First-principles data

compound; space group; case; theory; electron affinity [eV]
PtTe₂; -; Bi_Pt in a sheet, 1 out of 12; PBEsol; 4.8
Sn₂GePb (11-20); P3m1; 4.5 Å thin film; LDA; 4.4